Calculations on a Nb atom (bonded to 5 O) of gaseous pentaethoxoniobium (Nb(OEt)5) (isolated molecule) with r²SCAN+rVV10 yield a minimum bond distance r_min(Nb–O) of 1.90 Å and a maximum Nb–O bond length of 1.93 Å.